Calculated properties

Q: What does r2SCAN meta-GGA give for CoPdZnZr2 in P21/m?
A: The ρ × λ (worst axis) is 39.6 ×10⁻¹⁶ Ω m².

Task: estimate the r2SCAN meta-GGA result for O4PdSb2 in P4/ncc.
Answer: ρ × λ (worst axis) 178 ×10⁻¹⁶ Ω m²

Q: What does r2SCAN meta-GGA give for Al3Ga2Zn3 in Cmcm?
A: The ρ × λ (worst axis) is 12.3 ×10⁻¹⁶ Ω m².

Task: estimate the r2SCAN meta-GGA result for IrNb2Ta in P42/mmc.
Answer: ρ × λ (worst axis) 15.5 ×10⁻¹⁶ Ω m²

Task: estimate the r2SCAN meta-GGA result for Bi2CSc2Zr2 in I4/mmm.
Answer: ρ × λ (worst axis) 29.6 ×10⁻¹⁶ Ω m²

Task: estimate the r2SCAN meta-GGA result for MnFeCo2 in P4/mmm.
Answer: ρ × λ (worst axis) 15.0 ×10⁻¹⁶ Ω m² and current spin polarisation P 76 %

Task: estimate the r2SCAN meta-GGA result for PtSc2Si2 in Immm.
Answer: ρ × λ (worst axis) 30.3 ×10⁻¹⁶ Ω m²

Task: estimate the r2SCAN meta-GGA result for ZrTi2Pd in P4/mmm.
Answer: ρ × λ (worst axis) 16.8 ×10⁻¹⁶ Ω m²